Calculated properties

Within r²SCAN molecular dynamics, the recoil ejection of Hf from the surface of hydroxylated monoclinic HfO2(001), with 7.6 bridging OH per nm², then modified (OH replaced by F: 0.9 per nm²) (kick along the outward normal to the Hf atom, which has 5 Hf-O and 1 Hf-F bonds to the surface and lies 1.75 Å below the highest atom, 1.06 nm² cell at 0 K) (remark: not checked against measurements; may be off, as the trajectory didn't conserve energy well) is found to have an outward kinetic energy left to the HfFO(OH) once it has escaped (estimated after a recoil of 17.22 eV) of 1.39 eV.